compound & system & theory & remark & molecular ΔE$_{ads}$ (negative for binding) [eV] \\
\hline
OH-terminated amorphous SiO$_2$ (4.1 OH nm⁻²) & butanal adsorbed, A = 1.45 nm² per cell & HSE06-D3(BJ)//r2SCAN+rVV10 & not checked against measurements; one patch of a glass that a learned potential made; the slab has a lower form & -1.23 \\